DFT results

| Compound | Symmetry | Functional | Nearest neighbours (Ni–Zn) [Å] | Nearest neighbours (Sc–Ni) [Å] |
|---|---|---|---|---|
| Sc3Ni2Zn4 | C2/m | r²SCAN | 2.46 | 2.67 |